crystal  symmetry  system  functional  remark  result
MoP  P-6m2, no. 187  (0001) plane strained biaxially by -1%  PBEsol  -  out-of-plane strain normal to (0001) 0.659 %
GeWO5  Pmn21, no. 31  cell parameters taken from SnWO5  PBE  doubtful  average DOS within approximately ±0.4 eV of the Fermi level 0.153 states/eV per atom